Simulation summary

Mg2BiI (R-3m) was studied in r²SCAN, where its net spin moment equals 0.00 Bohr magnetons per atom. Within r²SCAN, SrRh2Zn2 (I4/mmm) is found to have an average volume per atom of 18.9 A^3/atom. Mo2TeO8 (P-3m1) was studied in r²SCAN+D4, where its formation energy equals -1.71 eV atom⁻¹. Within r²SCAN+rVV10, BaCu2Si (P63/mmc) is found to have a formation energy of -0.29 eV atom⁻¹.